Calculated properties

compound; symmetry; case; functional; remark; surface energy σ [J/m^2]
ZrPdSb; Pnma; (001) surface, 4.0 Å film; r2SCAN+SOC; doubtful: it includes the strain energy of another functional's geometry; 1.48
Au2Sn3(10-11) surface; No. 167; 5.9 Å film; r2SCAN+SOC; doubtful: it includes the strain energy of another functional's geometry; 0.45
ScZnSn(010) surface; No. 62; 8.6 Å film; MACE-MPA-0 (machine-learned potential); -; 0.87
Ta2AuAl(110) surface; No. 123; 4.0 Å film; DFT (LDA); doubtful: it includes the strain energy of another functional's geometry; 2.29
MnCo3Al4(110) surface; No. 123; 4.0 Å film; PBEsol+SOC; -; 2.38
Hg2ZnTe3(010) surface; No. 9; 6.8 Å film; Stillinger-Weber (force field); -; 0.55
FePSe(001) surface; No. 14; 5.3 Å film; DFT-PBEsol; -; 0.94
Ru2Rh; P-3m1; (10-10) surface, 9.3 Å film; hybrid DFT (HSE06); doubtful: it includes the strain energy of another functional's geometry; 3.03
Au5Cu(010) surface; No. 38; 8.5 Å film; DFT-PBEsol; -; 1.22
ordered Mg0.4Cd0.6Te(11-20) surface; No. 160; 4.6 Å film; PET-OMAD-S (machine-learned potential); -; 0.26
Ca2Ir2In(100) surface; No. 127; 6.9 Å film; hybrid DFT (HSE06); doubtful: it includes the strain energy of another functional's geometry; 1.12
Sc5Co4Pd(110) surface; No. 123; 6.5 Å film; hybrid DFT (HSE06); doubtful: it includes the strain energy of another functional's geometry; 1.89
ordered Mg0.2Cd0.8O(110) surface; No. 139; 6.9 Å film; DFT (r2SCAN); -; 0.71
Ni2AuSn2Sb2(0001) surface; No. 166; 8.8 Å film; OFR2; doubtful: it includes the strain energy of another functional's geometry; 0.61
ZrPd2Al5(100) surface; No. 139; 8.2 Å film; optB88-vdW; doubtful: it includes the strain energy of another functional's geometry; 1.70
FeIrPt6; I4/mmm; (100) surface, 5.8 Å film; DFT (r2SCAN); -; 2.35